Computed values

DFT-LDA gives TiNiAl (space group Amm2) (+3% uniaxial strain along [010]) an average volume per atom of 13.5 Å³/atom. DFT (PBE) predicts that tetragonal Mn2Na2AsSb (space group P4mm) (remark: not the ground state) has an average volume per atom of 20.3 Å³/atom.